Simulation summary

huntite-type HoAl3B4O12, V(O) defect, 18f site, fractional coordinates 0.03, 0.22, 0.19 by DD-RSH-CAM (remark: 4f levels left out) => (2+/0) transition level above the valence band 5.79 eV, (2+/0) transition level below the conduction band 3.95 eV
3R-FeAgO2 by r2SCAN+U => energy above hull (E_hull) 0.0 meV per atom, calculated density 6.51 g/cm3 [observed: density 6.39 g/cm³ (delafossite, single crystal, Berman balance in toluene)]
sodium lutetium palladium oxide NaLuPd6O8 (space group Pm-3), dilute solid solution of copper by r²SCAN (remark: it replaces Pd; with a chemical potential of -0.17 eV for the replaced atom) => dissolution energy from the elemental solute -0.45 eV
SnS0.5Te0.5 (space group Pnma), randomly mixed alloy by HSE => calculated E_gap with SO coupling 1.02 eV, calculated smallest direct gap 1.39 eV
α-AlLi3F6 by r2SCAN with HSE06 band edges (remark: only lower bounds) => p-type pinning level above the valence band edge 1.06 eV
A-La2O3, V(La)–V(O) complex by r²SCAN (remark: the host may rearrange around v_La–v_O(+2); a lower state of v_La–v_O(+2) may be missing; the host may rearrange around v_La(0)) => binding energy for V(La)× + V(O)•• → (V(La)-V(O))•• (positive means attraction) 0.97 eV
CuAu-I ordered InGaAs2 (space group P-4m2), Sn on In's site next to a vacancy of In, an ordered alloy by HSE (remark: Sn_In–v_In can rearrange into a lower defect; v_In can rearrange into a lower defect) => binding energy for Sn(In)• + V(In)′ → (Sn(In)-V(In))× (positive means attraction) 0.35 eV, binding energy for Sn(In)• + V(In)′′ → (Sn(In)-V(In))′ (positive means attraction) 0.62 eV, binding energy for Sn(In)• + V(In)′′ + e⁻ → (Sn(In)-V(In))′′ (positive means attraction) 0.80 eV
Bi6GeTe10 (space group R-3m), Te vacancy, site 6c at 0 0 0.18, in the growth that favours it most by r2SCAN+rVV10 with HSE06 band edges (remark: further charges may be stable) => defect formation energy ΔHD,q (q = +2, EF = EV) 0.85 eV, defect formation energy ΔHD,q (q = +1, EF = EV) 1.26 eV, defect formation energy ΔHD,q (q = 0, EF = EV) 1.46 eV, defect formation energy ΔHD,q (q = -1, EF = EV) 2.24 eV, defect formation energy ΔHD,q (q = -2, EF = EV) 2.94 eV